Within vdW-DF2, the (110) face of tungsten manganese silicide WMn2Si [#225] (10.1 Å thick film) (remark: doubtful: it includes the strain energy of another functional's geometry) is found to have a γ_surf of 2.0 J/m2. The neutral point defect v_{Si} (site 6 of 6) in GeSi3C3Sn [#1] (32-atom simulation cell) was studied in DFT (LDA), where its density of states within about 0.4 eV of the Fermi energy equals 0.181 states/eV per atom. Within DFT-r2SCAN, a neutral In vacancy (site 2 of 2) in YSc2In3N6 [P4/mmm] (48-atom cell, from the pure elements) is found to have a defect formation energy of 4.8 eV. The (100) face of TiPtNiZn intermetallic [#119] (5.7 Å thick film) was studied in DFT-PBEsol, where its density of states within about 0.2 eV of the Fermi energy equals 0.929 states/eV per atom. The point defect Zn_{Ga} in VGa2Al8 intermetallic [#2] (site fraction 1/6) was studied in PET-OMat-S (machine-learned potential), where its energy of substitution equals 0.0 eV. Within DFT (LDA), the point defect Cu_{Ni} in calcium nickel nitride CaNiN [#131] (site fraction 1/8) (remark: doubtful: it includes the strain energy of another functional's geometry) is found to have an energy of substitution of 0.7 eV. A neutral Ge vacancy in BaAu2GeSn [P4/nmm] (30-atom cell) was studied in DFT-HSE06, where its density of states within about 0.4 eV of the Fermi energy equals 0.344 states/eV per atom. Within HSE06+D3(BJ), the point defect Ba_{Ta} (site 2 of 2) in 6R-TaSe2 [#160] (site fraction 1/8) is found to have a density of states within about 0.4 eV of the Fermi energy of 0.329 states/eV per atom.